Computed values

Crystal, Case, Functional, Remark, Result
silicon-I, "defect pair of Bi on a lattice site and N in an interstitial position, charge +1, Cs symmetry, local vibrational mode: the 2nd highest of 3", PBEsol at r²SCAN's lattice, -, "ω_harm (64-site cell, 1 k-point) 757 cm^-1"
α-cristobalite SiO₂(101) surface with 4.9 single silanol groups per nm², "band of the Hf-N stretch of NH2 bonded to Hf and N (mixed with the skeletal bend at NH bonded to Hf and N; one mode per cell) at the reacting site after the step O-HfCl3* + N2H4 → O-HfCl2(NHNH2)* + HCl (earlier: HfCl4 binds at O-H and loses Cl as HCl), 1.6 nm² cell", PBEsol, "such values missed their lab check in r2SCAN+rVV10; the product may have lower forms; less sure, as it couples to atoms that were held", harmonic normal-mode frequency 357 cm^-1